Calculated properties

single silicon adatom on the (111) surface of TiN with a full monolayer of fluorine where the next nitrogen layer would be by r2SCAN+rVV10 (remark: the adatom is metastable, as it's lower once it enters or rearranges the surface; functionals disagree on its spin; an idealized termination) -> minimum adatom–F distance in the ground-state adsorption geometry 1.73 Å, adsorption height at the most stable site, measured from the clean surface's topmost atom 1.01 Å, Bader charge at the lowest-energy site 0.21 e, magnitude of the adatom's Hirshfeld magnetic moment (spin only) at the lowest-energy site 0.00 μ_B